DFT results

[DFT-r2SCAN] rhombohedral CCdHf₂ (space group R3m, no. 160): resistivity at 300 K = 28.6 μΩ cm
[DFT-PBEsol] orthorhombic AgMgSr₂ (space group Amm2, no. 38): resistivity at 300 K = 20.7 μΩ cm
[DFT-r2SCAN] tetragonal As₂BaMoRu (space group I4̄m2, no. 119) (remark: doubtful): resistivity at 300 K = 148.2 μΩ cm
[DFT-r2SCAN] tetragonal Ca₂CuLa (space group P4mm, no. 99): resistivity at 300 K = 122.6 μΩ cm
[DFT-r2SCAN] orthorhombic AlGaInZr (space group Pmmm, no. 47): resistivity at 300 K = 21.8 μΩ cm
[DFT-r2SCAN] Nb3In (space group Cmmm): resistivity at 300 K = 27.7 μΩ cm
[DFT-PBEsol] tetragonal Ga₅HfIr (space group P4/mmm, no. 123): resistivity at 300 K = 28.9 μΩ cm
[DFT-r2SCAN] tetragonal AlCoTi (space group I4mm, no. 107), uniaxial [001] strain of -1%: resistivity at 300 K = 51.1 μΩ cm
[DFT-PBEsol] tetragonal MoRh₂Ti₃ (space group P4/mmm, no. 123): resistivity at 300 K = 29.1 μΩ cm
[DFT-r2SCAN] tetragonal Lu₂SeSi (space group P4/mmm, no. 123): resistivity at 300 K = 18.8 μΩ cm
[DFT-r2SCAN] LaPtP (space group I41md): resistivity at 300 K = 89.6 μΩ cm
[DFT-PBEsol] bcc Mo: resistivity at 300 K = 5.3 μΩ cm [experiment: resistivity = 5.3 μΩ cm (295 K, bulk pure metal)]
[DFT-r2SCAN] tetragonal Ag₂AlCu₂InTi₂ (space group P4̄m2, no. 115): resistivity at 300 K = 24.9 μΩ cm
[DFT-r2SCAN] HfNi4Au (space group F-43m): resistivity at 300 K = 12.5 μΩ cm
[DFT-PBEsol] tetragonal AlRh₂W (space group P4/mmm, no. 123): resistivity at 300 K = 7.6 μΩ cm
[DFT-PBEsol] tetragonal Mo₅Nb₃ (space group P4/mmm, no. 123): resistivity at 300 K = 4.1 μΩ cm
[DFT-r2SCAN] tetragonal P₂ScTi (space group I4₁/amd, no. 141), fixed ScHfP₂ cell: resistivity at 300 K = 67.6 μΩ cm
[DFT-PBEsol] hexagonal AlTa (space group P6₃/mmc, no. 194): resistivity at 300 K = 14.6 μΩ cm [experiment: AlTa (phase not stated): resistivity = 27 μΩ cm]
[DFT-PBEsol] hexagonal Pd₃Pt (space group P6̄m2, no. 187): resistivity at 300 K = 16.3 μΩ cm
[DFT-PBEsol] hexagonal CHfNV (space group P6̄m2, no. 187) (remark: doubtful): resistivity at 300 K = 38.1 μΩ cm
[DFT-PBEsol] hexagonal Al₆AuZn₂ (space group P6̄2m, no. 189): resistivity at 300 K = 11.0 μΩ cm
[DFT-r2SCAN] CaAg3Ge (space group P4mm): resistivity at 300 K = 27.0 μΩ cm
[DFT-r2SCAN] cubic CdInLi₂ (space group F4̄3m, no. 216), fixed Li₂IrIn cell: resistivity at 300 K = 5.1 μΩ cm
[DFT-r2SCAN] V2Re (space group P-3m1): resistivity at 300 K = 6.2 μΩ cm
[DFT-PBEsol] IrPdCuGa (space group F-43m): resistivity at 300 K = 5.0 μΩ cm
[DFT-r2SCAN] BaYTe2 (space group R-3m): resistivity at 300 K = 29.5 μΩ cm
[DFT-PBEsol] hexagonal GaSn₂Ti₆ (space group P6̄2m, no. 189): resistivity at 300 K = 57.1 μΩ cm
[DFT-r2SCAN] hexagonal PRhTa (space group P6̄2m, no. 189): resistivity at 300 K = 100.2 μΩ cm
[DFT-PBEsol] cubic La₂SiZn (space group Fm3̄m, no. 225), fixed La₂AgSi cell: resistivity at 300 K = 46.7 μΩ cm
[DFT-PBEsol] cubic Ag₂MgSc (space group Fm3̄m, no. 225): resistivity at 300 K = 14.0 μΩ cm
[DFT-r2SCAN] rhombohedral Ag₂MgSr (space group R3̄m, no. 166): resistivity at 300 K = 8.8 μΩ cm
[DFT-r2SCAN] trigonal C₂Hf₃MoSi₂ (space group P3m1, no. 156): resistivity at 300 K = 38.3 μΩ cm